{"formula": "a-Ga-Zn-O (cation ratio Ga:Zn = 1:5)", "case": "quenched, defect-free, sample ID 3", "xc": "r2SCAN ΔSCF", "remark": "such values missed their lab check; a learned potential made the glass", "change in the mean binding-energy difference O 1s less Ga 2p (relative to crystalline β-Ga2O3) [eV]": -0.20, "change in the mean binding-energy difference O 1s less Zn 2p (relative to crystalline ZnO) [eV]": -0.30}